{"compound": "CaYAlGeO6", "space_group": "#7", "method": "HSE06", "net magnetic moment μ [μB/atom]": 0.00}
{"compound": "SiOS3", "space_group": "#148", "method": "r²SCAN+rVV10", "net magnetic moment μ [μB/atom]": 0.00}
{"compound": "PoTe15O48", "space_group": "R-3", "method": "r²SCANh", "net magnetic moment μ [μB/atom]": 0.00}
{"compound": "HfRu3C", "space_group": "Pm-3m", "method": "r2SCAN", "net magnetic moment μ [μB/atom]": 0.00}
{"compound": "LiB3N", "space_group": "#14", "method": "r2SCAN", "net magnetic moment μ [μB/atom]": 0.00}
{"compound": "Zr2Nb2C3", "space_group": "#12", "method": "r2SCAN", "net magnetic moment μ [μB/atom]": 0.00}
{"compound": "Pb8Fe2O11", "space_group": "#126", "method": "r2SCAN", "net magnetic moment μ [μB/atom]": 0.00}
{"compound": "W2O3(PO4)2", "space_group": "#62", "method": "r²SCAN+U", "net magnetic moment μ [μB/atom]": 0.00}
{"compound": "ThPdAuSi2", "space_group": "#119", "method": "r2SCAN", "net magnetic moment μ [μB/atom]": 0.00}
{"compound": "BaHf6N8", "space_group": "#10", "method": "r²SCAN+rVV10", "net magnetic moment μ [μB/atom]": 0.00}
{"compound": "CaMgBe2Te4", "space_group": "#82", "method": "r²SCAN+rVV10", "net magnetic moment μ [μB/atom]": 0.00}
{"compound": "Zn2Ge2Te5", "space_group": "P-3m1", "method": "r²SCAN+rVV10", "net magnetic moment μ [μB/atom]": 0.00}
{"compound": "Sr3O2Te", "space_group": "#71", "method": "r²SCAN+rVV10", "net magnetic moment μ [μB/atom]": 0.00}
{"compound": "FeTiTe", "space_group": "F-43m", "method": "r²SCAN+rVV10", "net magnetic moment μ [μB/atom]": 0.00}
{"compound": "GdBi15Te15Se16S", "space_group": "P1", "method": "r²SCAN+rVV10", "remark": "the magnetic order is undecided", "net magnetic moment μ [μB/atom]": 0.15}
{"compound": "BaSc8C4", "space_group": "#11", "method": "r2SCAN", "net magnetic moment μ [μB/atom]": 0.00}
{"compound": "K2Hf4Sb4ON", "space_group": "#123", "method": "r2SCAN", "net magnetic moment μ [μB/atom]": 0.00}
{"compound": "RbBa2AgHg2Se2S2F2", "space_group": "#8", "method": "r²SCAN+rVV10", "net magnetic moment μ [μB/atom]": 0.00}
{"compound": "CuTi2O5", "space_group": "#12", "method": "r²SCAN+U", "net magnetic moment μ [μB/atom]": 0.00}
{"compound": "HfWMoC2N2H2", "space_group": "#156", "method": "r²SCAN+rVV10", "net magnetic moment μ [μB/atom]": 0.00}
{"compound": "Mg2Ti5N4", "space_group": "#164", "method": "r2SCAN", "net magnetic moment μ [μB/atom]": 0.00}
{"compound": "SrTh3RuS3", "space_group": "#123", "method": "r²SCAN+rVV10", "net magnetic moment μ [μB/atom]": 0.00}
{"compound": "Ba10In12OSe9", "space_group": "Cm", "method": "r²SCAN+rVV10", "net magnetic moment μ [μB/atom]": 0.00}
{"compound": "Sc7Ge2S6", "space_group": "Fm-3m", "method": "r2SCAN", "net magnetic moment μ [μB/atom]": 0.00}